Simulation summary

compound; symmetry; case; functional; remark; result
first intermediate in the aqueous cleavage of the Si-N bond of Si(OH)3-NHSiH3 (a cluster model of silicon nitride) by F⁻ with NH4⁺; -; "3 further explicit waters, etchant at 1 mol/L, its parts already together, associative path; at this point: adduct"; ωB97M-V/SMD//B3LYP-D4; -; "Si–N(leaving group) Wiberg bond index 0.74; q_IAO(central Si) 1.86 e; intrinsic atomic orbital (IAO) charge of the departing nitrogen -1.19 e; Si–F Wiberg index for the newly created bond 0.43"
a-Si₃N₄ (4.3 F nm⁻², 4.3 NH nm⁻²); -; "etch step (*N)2SiF2 + FNO(g) → (*N)SiF3 + *N(NO) (FNO breaking the Si-N back bond; once the site has reacted with 1 HF), Si site with initial bond lengths Si-F 1.58, 1.58 Å and Si-N 1.72, 1.74 Å, breaking the 1.72 Å bond, 1.16 nm² cell"; transition-state theory on rev-vdW-DF2//r²SCAN+rVV10; "r2SCAN+rVV10 missed its lab check on barriers; a lower path may exist; its edge-sharing tetrahedra may be unusually reactive; one patch of a glass that a learned potential made; one site of one small amorphous model; the surface is metastable, as it has a lower form"; "common logarithm of the rate in s⁻¹ per empty site for crossing the barrier from the gas at 1 Torr and 25 °C -3.9; common logarithm of the rate in s⁻¹ per empty site for crossing the barrier from the gas at 1 Torr and 250 °C -1.7; common logarithm of the rate in s⁻¹ per empty site for crossing the barrier from the gas at 1 Torr and 600 °C -0.3; log₁₀ of the surface reaction rate constant k (s⁻¹) from the adsorbed state at 25 °C 0.3; log₁₀ of the surface reaction rate constant k (s⁻¹) from the adsorbed state at 250 °C 5.0; log₁₀ of the surface reaction rate constant k (s⁻¹) from the adsorbed state at 600 °C 7.5"
the gas-phase dissociative ionization e⁻ + RuFCl → RuCl + F⁺ + 2 e⁻; -; -; CCSD(T)//ωB97X-D3(BJ); not checked against measurements; minimum energy thermochemically required for the reaction at 0 K 22.32 eV
SrCu₂Si₂; I4/mmm, tetragonal; Fuchs–Sondheimer p = 0, no grain-boundary scattering, averaged over orientations; PBEsol + a Boltzmann size-effect model; "not checked against measurements; its bulk resistivity comes from a calculation that missed its lab check"; "295 K resistivity of a 5 nm-thick film 21.2 μΩ·cm; 295 K resistivity of a 10 nm-thick film 15.7 μΩ·cm; 295 K resistivity of a 20 nm-thick film 12.7 μΩ·cm; 295 K resistivity of a 50 nm-thick film 10.8 μΩ·cm"
gaseous ZnH(NMe2); -; name: (dimethylamido)hydridozinc; ωB97M-V//ωB97X-D3(BJ); -; energy of the relaxed cation relative to the cation at the neutral geometry -0.16 eV
amorphous In-Ga-Zn oxide (In:Ga:Zn = 1:3:6); -; "Zn atom (bonded to 4 O; 3.15 Å from the defect) at interstitial H (charge +1; as a hydroxyl; nearest metals Zn at 2.5 Å, Zn at 2.5 Å, Zn at 2.5 Å, In at 2.6 Å and Zn at 3.1 Å)"; r²SCAN; "not checked against measurements; a learned potential made the glass; without the cell's charged background, about 0.2 eV higher per unit of positive charge; with the core hole its sign may differ"; "initial-state Zn 1s core-level binding energy shift relative to the Zn average in the defect-free film 0.28 eV; Zn 1s binding energy shift without final-state effects, relative to the same atom in the absence of the defect 0.03 eV"
amorphous Al2O3 on amorphous InGa3Zn2O8; -; "In atom (bonded to 5 O at 2.04 to 2.30 Å; 2.8 Å from the defect's centre; 2.4 Å into the amorphous InGa3Zn2O8 from the interface) at an O vacancy with added 2 H (charge +2; 0.9 Å into the amorphous InGa3Zn2O8 from the interface) in a stack"; HSE06 ΔSCF; "atoms' shifts narrowly missed their lab check; one small model of the interface; includes a wider rearrangement of the stack"; EB(In 3d, with defect) − EB(In 3d, same atom without defect) 0.41 eV
SiH₃I(ads) → SiH₂I(ads) + H(ads) on Si-terminated NbSi₂(10-12); -; -; RPBE//rev-vdW-DF2; "it probably has a faster way to split; the saddle is mainly another motion than the bond's breaking; the reactant is unbound in this method, so this means little"; energy barrier for the surface reaction from the adsorbed initial state 0.19 eV
splitting of surface-bound CH₃NH₂ into surface-bound CH₃ and NH₂ on the nitrogen-terminated (10-11) face of the epsilon phase of TaN; -; -; harmonic transition-state theory on r²SCAN+rVV10//rev-vdW-DF2; the same calculation in rev-vdW-DF2 missed its lab check on barriers; "log10 of the forward rate constant in s⁻¹ at 200 °C -4.3; log10 of the forward rate constant in s⁻¹ at 300 °C -1.3; log10 of the forward rate constant in s⁻¹ at 400 °C 0.8; log10 of the reverse rate constant in s⁻¹ at 300 °C, per site at unit coverages -16.4; reactive sticking coefficient at 300 °C (log10) -0.7"
dicobalt hexacarbonyl tert-butylacetylene adsorbed on bare monoclinic ZrO2(-111); -; coverage 0.75 per nm², reacted: 2 of its O on 1 Zr, 1 of its Co on 1 O, rearranged, and in the adsorbate 1 Co-C bond opened and 1 C-C and 1 Co-C bonds formed; ωB97M-V//r²SCAN+rVV10; "not checked against measurements; other products may be lower"; reactive adsorption energy relative to the gas-phase molecule (negative = exothermic) -2.05 eV
zinc-blende AlAs; -; Ru_Al defect; HSE; a charge may not be stable; q_min (lowest stable charge state) -2 e
Mg₃Ru₂; P4₁32, cubic; at the r2SCAN equilibrium geometry; r²SCAN + SOC; -; average carrier speed at the Fermi level 2.97 ×10⁵ m/s
amorphous SiO₂ with 4.1 OH/nm²; -; "reaction [C4H9O3P]H* + Hf(NEtMe)4 → [C4H9O3P]Hf(NEtMe)3* + HNEtMe (Hf(NEtMe)4 = tetrakis(ethylmethylamido)hafnium) at a full inhibitor layer of butylphosphonic acid (bound by BuPO3H2 + OH* → PC4H10O3* + H2O; 3.4 per nm²), supercell area 1.45 nm², p_gas = 10 Pa"; transition-state theory on r²SCAN+rVV10; "not checked against measurements; a chelated product may be lower; from a constrained structure, not a true saddle; one patch of a glass that a learned potential made; the slab has a lower form; the top may be a constrained point on the way into the layer; with estimated vibrations"; common logarithm of the rate coefficient for the reverse process (per second) at 250 °C -2.6
the reaction WHCp2* → WCp2* + H* on W(110); -; -; rev-vdW-DF2; this method puts whole depositions too far uphill; ΔEr (each adsorbed species calculated separately) -0.19 eV
Co (0001), bare; -; "reaction Ru(tmm)(CO)3 → C7H5O3Ru* + H* (by C-H scission; Ru(tmm)(CO)3 = tricarbonyl(trimethylenemethane)ruthenium) at a full inhibitor layer of ethanol (bound by EtOH → C2H5O* + ½ H2; 5.4 per nm²), 1.47 nm² periodic slab model"; r²SCAN+rVV10; "not checked against measurements; an unconfirmed saddle; the inhibitors move aside, over an unknown barrier"; "TS energy relative to separated reactants 1.08 eV; energy barrier with respect to the adsorbed state 1.47 eV; ΔETS = ETS(with inhibitor) − ETS(without inhibitor), best site on each surface 3.47 eV"
gas-phase reaction H2O + SiCl(OSiH3)3 → HCl + Si(OH)(OSiH3)3; -; "second reactant: a molecular model of a chloride; surface modeled: silica"; ωB97M-V//ωB97X-D3(BJ); -; "κ_Eck at 100 °C for the highest-lying TS 1; κ_Eck at 200 °C for the highest-lying TS 1; κ_Eck at 300 °C for the highest-lying TS 1; κ_Eck at 400 °C for the highest-lying TS 1"
melt-quenched amorphous InGaZnO₄ (quench rate 3 K/ps); -; "Zn atom (bonded to 5 O; to 4 O without the defect; 3.77 Å from the defect) at an O vacancy (charge 0; the missing O was bonded to 2 Ga and 1 Zn; nearest metals Zn at 1.4 Å, Ga at 1.6 Å, Ga at 2.6 Å, Ga at 3.2 Å and Zn at 3.5 Å)"; HSE06 on r²SCAN geometries; "such values missed their lab check; a learned potential made the glass"; QCC C_Q for Zn-67 -24.1 MHz
2H-MoS₂; -; Ru_Mo defect; r²SCAN+rVV10; "the spin is unsure; a lower state may be missing"; "unpaired-spin count for q = -1 1; Ru local moment for q = -1 (PAW sphere) 0.28 μB"
CoSi₂; Fm-3m, cubic; fluorite-type structure, in uniaxial strain normal to (111), lateral lattice held; r²SCAN; -; "effective elastic modulus of the slowest sound wave at tensile strain ε = 18% 41.3 GPa; effective elastic modulus of the slowest sound wave at tensile strain ε = 24% 39.7 GPa"
amorphous MgAl2O4; -; reaction Al-O + H2O → Al-OH + H-O of one molecule with one Al-O bond, at one 1.91 Å bond picked as typical, with the attacked Al bonded to 6 O, and the leaving O to 3 Al and 1 Mg at angles of 91°, 95° and 166° to the bond, with the molecule beside it, before it reacts; r²SCAN+rVV10; "a learned potential made the glass; other bonds change too"; "distance of the departing oxygen atom from the attacked aluminum atom 1.87 angstrom; separation between the Al under attack and the incoming molecule's O 4.04 angstrom; distance between the O of the molecule and the transferred H 1.01 angstrom; O···H distance (leaving atom to transferred atom) 3.55 angstrom"
In adatom on a free-standing 1T-SnS₂ monolayer with a nearest-neighbour S divacancy across the layer, one vacancy in the top and one in the bottom face; -; relaxed adsorption geometry; r²SCAN+rVV10; -; "In Bader charge 0.65 e; In magnetic moment (Hirshfeld) 0.03 μB; net spin moment 1 μB; nearest-neighbor In–S distance 2.82 angstrom"
AlH(acac) adsorbed on Ru(0001); -; acac: acetylacetonate; rev-vdW-DF2; this method missed its lab check; formation energy ΔEf with respect to solid aluminum and gaseous CH₄, H₂O and H₂ 1.39 eV
monoclinic Ga₂O₃; -; Pb_Ga defect, 4i Wyckoff site, 6 O neighbours, mean distance 2.00 Å; r²SCAN with HSE06 band edges; "a charge may not be stable; this method missed its lab check on levels"; "ZPL energy for hole capture by the 0 charge state 3.32 eV; relaxation energy for hole capture in charge state 0 1.18 eV; average phonon energy for hole capture in charge state 0 61 meV; S (Huang–Rhys, lower bound) for h⁺ capture at q = 0 19.3; classical hole capture barrier from the configuration coordinate diagram (initial charge 0) 0.97 eV; emission FWHM at 300 K for hole capture in charge state 0 0.70 eV"
otherwise H-covered Si(001)-2×1, with one Sn atom in the nearest like top site that isn't bonded to the site; -; reaction Cl* + H* → HCl(g) (recombinative desorption) at neighbouring atoms of two dimers in one row (Si-Cl and Si-H), 2.36 nm² cell; HSE06-D3(BJ)//r²SCAN+rVV10; not checked against measurements; ΔE to the non-interacting products (reaction energy) 3.17 eV
wurtzite AlN with 16.7% Mg and 16.7% Ti on the cation sublattice; -; (0001) film, -1% epitaxial strain, one Al₃₂Mg₈Ti₈N₄₈ SQS supercell; r²SCAN+rVV10; this method missed its lab check; "ε∞,⊥ 4.94; ion-clamped dielectric constant parallel to c 5.24"
F/Si₀.₅Ge₀.₅(100)-(2×1) at a coverage of one F on each dimer atom; -; etch step F2(g) → F (on a further Si) + F (on the site's own Si and its neighbour Ge), with the surface's Si-Ge parted (the first reaction of F2 near the Si-Si back bond of (*Ge)(*GeF)(*Si)SiF), at a site with one Si that starts bonded to F at 1.59, Si at 2.35, Ge at 2.39 and Ge at 2.47 Å, 1.22 nm² cell; r²SCAN+rVV10; "its k-points omit Γ, so the gap may be too wide; one random arrangement of the alloy; the saddle may be that of another motion"; calculated transition-state bandgap of the thin slab with surface states 1.04 eV
pristine RuAl(110); -; "Ru atom (in C14H17Ru; bonded to 8 C, and to 2 Al and Ru of the surface) of reacted Ru(EtCp)2 (split into C14H17Ru (on Al and Ru) and H (on Ru)), surface concentration Γ = 1.00 nm⁻²"; PBEsol ΔSCF on r²SCAN+rVV10 geometries; "its lab check passed, but had no case like this; its calibration, in a metal, may not carry over; other products may be lower; less sure for a transition metal in a compound"; Ru 3d5/2 XPS peak position on a Fermi-referenced binding-energy scale calibrated with one measured line 279.96 eV
Mo(100) substrate with a pseudomorphic Pb coating; -; 3-layer film; r²SCAN+rVV10; the slab's magnetism may be an artefact; "surface work function 3.94 eV; minimum first-layer–substrate Mo distance 3.03 angstrom; QTAIM (Bader) charge per atom of the first layer -0.15 e; top-layer spin magnetic moment per atom (Hirshfeld, absolute value) 0.00 μB"
Al; Fm-3m, cubic; free-standing 0.46 nm thick (111) film, 2 monolayers, 300 K, transport along [1-21]; RPBE on rescaled r²SCAN geometries; not checked against measurements; "width-normalized ballistic conductance at ΔEF = -0.2 eV 10.2 G₀/nm; width-normalized ballistic conductance at ΔEF = -0.1 eV 10.4 G₀/nm; width-normalized ballistic conductance at ΔEF = +0.1 eV 9.93 G₀/nm; width-normalized ballistic conductance at ΔEF = +0.2 eV 9.29 G₀/nm"
zb-GaN:Be,Sn with Be on 16.7% and Sn on 16.7% of cation sites; -; σ = 0, single SQS configuration, Ga₃₂Be₈Sn₈N₄₈; r²SCAN+rVV10; -; "mean qB(Ga) 1.64 e; mean qB(Sn) 2.01 e; mean qB(Be) 1.73 e; mean qB(N) -1.71 e"
gaseous HfH2F; -; name: fluorodihydridohafnium; binary-encounter-Bethe (BEB) theory on Hartree-Fock orbitals with an ωB97M-V threshold; "not checked against measurements; Hartree-Fock's electronic state may differ from DFT's; a structure keeps a stray imaginary mode"; "electron-impact total ionization cross section (TICS) at 50 eV 6.10 Å²; electron-impact total ionization cross section (TICS) at 70 eV 6.35 Å²; electron-impact total ionization cross section (TICS) at 100 eV 6.16 Å²; electron-impact total ionization cross section (TICS) at 200 eV 4.95 Å²; electron-impact total ionization cross section (TICS) at 500 eV 2.98 Å²; electron-impact total ionization cross section (TICS) at 1000 eV 1.83 Å²"
the gas-phase dissociative electron attachment e⁻ + HfF(NH2) → Hf(NH2) + F⁻; -; -; r²SCAN-D4//ωB97X-D3(BJ); "not checked against measurements; the spin-orbit correction may lower a closed shell slightly too much"; minimum energy thermochemically required for the reaction at 0 K 3.64 eV